DFT results

At the r2SCAN-L level, SnInAg2Ba (Imm2) shows a calculated energy band gap of 0.00 eV.

According to DD-RSH-CAM, Zn2Pb3Se5 (R3m) (+2% biaxial strain in the (0001) plane) has a calculated energy band gap of 1.29 eV.